Simulation summary

r²SCAN+D4 predicts that zinc-blende BP in #216 has a CBM effective mass of 0.30 mₑ. Experiment gives it an electron mass of 0.67 m_e (zincblende, 300 K).
PBEsol gives α-Mg3Sb2 (at 1 GPa) (remark: doubtful: the gap is so narrow that the bands may be crossed or inverted) a calculated smallest valence-to-conduction band gap at the same k-point of 1.169 eV.